{"compound": "tetragonal ordered Sn0.75Ge0.25O2", "space_group": "I-42m", "system": "(001) plane strained biaxially by -1.2%", "method": "PET-MAD-S 1.6 (machine-learned potential)", "volume per atom [Å^3/atom]": 10.7}
{"compound": "orthorhombic AuCuO", "space_group": "Cmme", "method": "PET-OMat-S (machine-learned potential)", "volume per atom [Å^3/atom]": 15.5}
{"compound": "monoclinic ordered Sn0.5Si0.5O2", "space_group": "P2_1", "system": "(001) plane strained biaxially by +3%", "method": "PBE", "strain energy [meV atom⁻¹]": 3.394, "average in-plane stress (σxx + σyy)/2 (tensile > 0) [GPa]": 0.981}
{"compound": "hexagonal SnC", "space_group": "P-6m2", "method": "rev-vdW-DF2", "remark": "without LO-TO splitting", "top zone-centre optical mode [cm^-1]": 705}